Calculated properties

## tungsten(IV) sulfide, knocked-on tungsten atom, 2H phase, one run with a 15.7 eV PKA bonded to 6 S atoms, 150-atom cell at 0 K, r2SCAN+rVV10 lattice constants, PKA launched ~3° off [0001] and 48° from the vector to a bonded neighbour, aimed 0.2 Å wide of the S atom 4.7 Å in front
r2SCAN molecular dynamics results
residual S vacancy count: 0.00
residual W vacancy count: 1
final N_int + N_off-site + N_antisite: 1
N_repl (same-species replacements): 0.00
final displacement of the primary knock-on atom: 2.3 angstrom